At the WC level, the Mg_Al defect (site 1 of 3) in ordered Ga0.5Al0.5As (P1) (sublattice concentration 1/6) (remark: doubtful: it includes the strain energy of another functional's geometry) shows a ΔE_sub of 0.8 eV.

At the PBE level, Cd substituting for Ga (site 4 of 4) in InGa4AlSb6 (P3m1) (1 in 12) shows a ΔE_sub of 0.5 eV.

According to PBEsol, the Sb_Si defect in Si4GeC3 (P-43m) (sublattice concentration 1/16) (remark: doubtful) has a ΔE_sub of 1.9 eV.

According to rev-vdW-DF2, the As_Se defect in TaWS3Se (P3m1) (sublattice concentration 1/4) has a ΔE_sub of 1.6 eV.

At the PBEsol+D3(BJ) level, the O_N defect in ordered Ga0.25Al0.75N (P-43m) (sublattice concentration 1/16) (remark: doubtful: it includes the strain energy of another functional's geometry) shows a ΔE_sub of -0.6 eV.

According to LDA, the Se_S defect (next to 1 Cd and 3 Hg) in ordered Cd0.5Hg0.5S (P3m1) (sublattice concentration 1/18) (remark: doubtful: it includes the strain energy of another functional's geometry) has a ΔE_sub of 0.2 eV.

According to PBEsol, the S_C defect (site 2 of 2) in Hf4C3N (R-3m) (sublattice concentration 1/12) (remark: doubtful: it includes the strain energy of another functional's geometry) has a ΔE_sub of -0.1 eV.

At the r2SCAN level, the Ga_Pd defect in Li2CdPd (Fm-3m) (sublattice concentration 1/8) shows a ΔE_sub of 0.4 eV.

At the PBE+rVV10L level, the As_Se defect (site 1 of 3) in SnPtSSe3 (P3m1) (sublattice concentration 1/12) (remark: doubtful: it includes the strain energy of another functional's geometry) shows a ΔE_sub of 0.5 eV.

At the PBE level, the Bi_Nb defect (site 1 of 5) in ordered Ta0.375Nb0.625N (Pm) (sublattice concentration 1/10) (remark: doubtful: it includes the strain energy of another functional's geometry) shows a ΔE_sub of 7.1 eV.

At the LDA level, the Pt_Ni defect in RuNi (R-3m) (sublattice concentration 1/16) (remark: doubtful: it includes the strain energy of another functional's geometry) shows a ΔE_sub of -0.3 eV.

At the LDA level, the W_Nb defect in A15 Nb3Ir (sublattice concentration 1/24) (remark: doubtful: it includes the strain energy of another functional's geometry) shows a ΔE_sub of 0.5 eV.

At the r2SCAN+D3(BJ)-ATM level, Ge substituting for N in wurtzite AlN (P63mc) (under +2.4% of biaxial strain in the (0001) plane, 1 in 24) shows a ΔE_sub of 8.1 eV.

At the LDA level, the F_O defect (site 2 of 6) in MgZn5O6 (P3m1) (sublattice concentration 1/18) (remark: doubtful: it includes the strain energy of another functional's geometry) shows a ΔE_sub of 0.5 eV.

According to r2SCAN+rVV10, the Pb_Al defect (site 2 of 3) in ordered Ga0.5Al0.5P (P3m1) (sublattice concentration 1/9) (remark: doubtful: it includes the strain energy of another functional's geometry) has a ΔE_sub of 2.8 eV.

According to PBEsol, the Cr_Fe defect in BaFe2Al9 (P6/mmm) (sublattice concentration 1/4) (remark: doubtful: it includes the strain energy of another functional's geometry) has a ΔE_sub of 1.7 eV.

According to PBEsol, Si substituting for Al in RuCuAl2 (P4/mmm) (1 in 16) has a ΔE_sub of 0.2 eV.

At the r2SCAN level, the Te_P defect in Al3NPAs (P3m1) (sublattice concentration 1/4) shows a ΔE_sub of 1.8 eV.

At the LDA level, the Te_Se defect in CdZnSSe (R3m) (sublattice concentration 1/7) shows a ΔE_sub of 0.5 eV.

At the r2SCAN level, the Sr_Ba defect in orthorhombic BaH2 (sublattice concentration 1/8) shows a ΔE_sub of 0.0 eV.

At the PET-OMAD-S (machine-learned potential) level, the As_Ge defect in ordered Sn0.5Ge0.5 (P63mc) (sublattice concentration 1/18) shows a ΔE_sub of -0.1 eV.

At the r2SCAN level, Sb substituting for Ge (site 3 of 3) in Ge3Si5 (R3m) (1 in 12) (remark: doubtful: it includes the strain energy of another functional's geometry) shows a ΔE_sub of 1.1 eV.

According to PBE, Ge substituting for Si in ZrSi2 (Fddd) (1 in 24) has a ΔE_sub of 0.1 eV.

At the PBE level, the Cd_Al defect in ordered Sc0.5Al0.5N (Cm) (+1.5% biaxial strain in the (10-10) plane (cubic {211}), 1 in 9 substituted) (remark: doubtful: it includes the strain energy of another functional's geometry) shows a ΔE_sub of 4.5 eV.

At the PBE+D3(BJ) level, the Ba_K defect in ordered Rb0.5K0.5Cl (P4/mmm) (sublattice concentration 1/8) (remark: doubtful: it includes the strain energy of another functional's geometry) shows a ΔE_sub of 1.2 eV.

At the PBE level, the Ge_P defect (8-fold site) in Sr3P4 (Cc) (sublattice concentration 1/16) (remark: doubtful: it includes the strain energy of another functional's geometry) shows a ΔE_sub of 1.1 eV.

According to MACE-MPA-0 (machine-learned potential), S substituting for Te (next to 6 In) in In2GaTe3 (P-3m1) (1 in 12) has a ΔE_sub of 0.0 eV.

According to PET-OMat-S (machine-learned potential), the As_Si defect in Co2HfSi2 (I4/mmm) (sublattice concentration 1/10) has a ΔE_sub of 0.7 eV.

According to PET-OMat-S (machine-learned potential), the B_Si defect in Ge5Si (P21) (sublattice concentration 1/4) has a ΔE_sub of 0.8 eV.

At the PBEsol level, the As_Si defect (site 2 of 5) in Ge9Si5 (Cm) (sublattice concentration 1/15) (remark: doubtful) shows a ΔE_sub of 0.5 eV.

According to PBEsol, Si substituting for Ga in GaAl7 (Cmmm) (1 in 4) has a ΔE_sub of 0.3 eV.

At the r2SCAN level, Cd substituting for In in ZnInAlO4 (Imma) (1 in 4) shows a ΔE_sub of 3.1 eV.